Computed values

rigid-ion Morse (force field) gives MgZn2O3 (C2/m) (+0.75% biaxial strain in the (001) plane) a ΔE vs. the undeformed cell of 1.207 meV/atom and a ⟨σ$_{∥}$⟩ (tension positive) of 2.755 GPa.